an N vacancy with added O near the interface of Si3N4 on the polar faces of GaN, 3.9 Å into the GaN from interface 1, the Ga face, (0001), of GaN against Si3N4 / r²SCAN (remark: one site in one model; shallow levels aren't counted) / equilibrium defect charge state across the full band gap of GaN 1 e